Computed values

formula & case & method & remark & result \\
\hline
hafnon (hafnium(IV) silicate) & vanadium-on-hafnium substitution, net spin 0 μB at charge +1 and 1 μB at charge 0 & HISS & such values missed their lab check & emission width at 0 K (electron capture at charge +1) 0.57 eV \\
beta-trisilicon tetranitride & $\mathrm{Ti_{Si}}$–$\mathrm{V_{N}}$ complex, on the N site with 3 Si neighbours at a mean 1.73 Å, net spin 0 μB at charge -1 and 1 μB at charge -2, in a metastable form at charge -2 & DFT (r2SCAN) & such values missed their lab check & emission width at 0 K (electron capture at charge -1) 0.54 eV; emission width at 0 K (hole capture at charge -2) 0.54 eV \\